{"formula": "rock-salt MgO", "case": "+1.2% biaxial strain parallel to (110)", "xc": "DD-r2SCANH", "theoretical min. direct gap [eV]": 8.202, "experiment": "unstrained MgO (magnesia, Fm-3m): band gap = 7.8 eV"}
{"formula": "NaF2H", "sg": "P6_3/mmc, hexagonal", "xc": "GGA-PBEsol", "static ε_r": 4.5}
{"formula": "Ba3HfZrTiO9", "sg": "P3m1, trigonal", "case": "-1% biaxial strain parallel to (0001)", "xc": "HSE", "out-of-plane strain normal to (0001) [%]": 0.670}
{"formula": "YScIn2N4", "sg": "I4/mmm, tetragonal", "xc": "GGA-PBEsol", "remark": "without LO-TO splitting", "ω_max(Γ) [cm^-1]": 482}
{"formula": "BaMnSO", "sg": "P2_1/m, monoclinic", "xc": "DD-RSH-CAM", "theoretical bandgap energy [eV]": 3.37}
{"formula": "HfSeH2", "sg": "R3m", "case": "-1.5% biaxial strain in the (0001) plane", "xc": "GGA-PBEsol", "remark": "without LO-TO splitting", "ω_max(Γ) [cm^-1]": 1461}
{"formula": "YRu2AlSi", "sg": "I4mm, tetragonal", "xc": "GGA-PBEsol", "elastic tensor component C33 [GPa]": 193.2, "elastic tensor component C44 [GPa]": 25.73, "intraband plasma frequency ω_p (isotropic average) [eV]": 2.184, "bare in-plane plasma frequency ω_p,ab [eV]": 2.512, "intraband plasma energy for polarisation parallel to the c axis [eV]": 1.301, "ρ_0λ averaged over transport directions [10⁻¹⁶ Ω m²]": 40.67}
{"formula": "Mg4STe3", "sg": "Cm", "case": "+2% biaxial strain in the (001) plane, other dimensions held", "xc": "HSE", "theoretical min. direct gap [eV]": 2.630}
{"formula": "ZrNbAl4", "sg": "F-43m", "case": "+0.5% biaxial strain in the (001) plane", "xc": "LDA", "theoretical bandgap energy [eV]": 0.00}
{"formula": "W3Co", "sg": "Pm-3n, cubic", "xc": "r²SCAN", "ΔH_f [eV per atom]": 0.18}
{"formula": "RbCdCl3", "sg": "P6_3/mmc, hexagonal", "case": "+0.75% biaxial strain parallel to (10-10)", "xc": "r²SCAN", "remark": "without LO-TO splitting", "ω_max(Γ) [cm^-1]": 259}
{"formula": "LaYO3", "sg": "R-3, rhombohedral", "xc": "GGA-PBEsol", "shear modulus (VRH average) [GPa]": 48.08, "Young's modulus (Voigt–Reuss–Hill average) [GPa]": 127.8, "elastic tensor component C11 [GPa]": 232.0, "elastic tensor component C12 [GPa]": 127.3, "elastic tensor component C13 [GPa]": 84.13}